Within r2SCAN+rVV10, triclinic C$_{17}$H$_{15}$ClO (P$\bar{1}$) is found to have a number of 3p electrons per chlorine atom in filled states of 5.1 and an occupied Cl 3p band centre relative to the VBM of -3.69 eV.
monoclinic Li$_{2}$ZrSe$_{3}$ (C2/m) was studied in r2SCAN, where its EFG V$_{zz}$ (Zr) equals -1.00 ×10²¹ V/m², its EFG asymmetry parameter η at the Zr site equals 0.06, its absolute value of eQV_zz/h at the zirconium nucleus equals 4.24 MHz and its Zr NQR frequency ν$_{NQR}$ (highest line) equals 1.27 MHz.
Within r2SCAN+U, monoclinic Ca$_{2}$MnAsO$_{6}$ (P2$_{1}$/m) is found to have an absolute value of eQV_zz/h at the arsenic nucleus of 81.2 MHz and an As NQR frequency ν$_{NQR}$ (highest line) of 46.3 MHz.
Within r2SCAN, TbTiGe (P4/nmm) (remark: metallic, and in good metals electrons carry most of the heat) is found to have a Pugh's ductility index (B/G) of 1.58, a speed of sound (longitudinal) of 4.81 km s⁻¹, a v$_{t}$ of 2.82 km s⁻¹, a mean sound velocity v$_{m}$ of 3.12 km s⁻¹, a T$_{D}$ of 336 K and a minimum phonon thermal conductivity of 0.76 W/mK.